V<sub>2</sub>Mg<sub>2</sub>CaO<sub>8</sub> (R3m, rhombohedral) by DFT-LDA (remark: doubtful: it includes the strain energy of another functional's geometry) -> mixing energy relative to Ca<sub>3</sub>V<sub>2</sub>O<sub>8</sub> and Mg<sub>3</sub>V<sub>2</sub>O<sub>8</sub> in the R-3m structure 55.18 meV per atom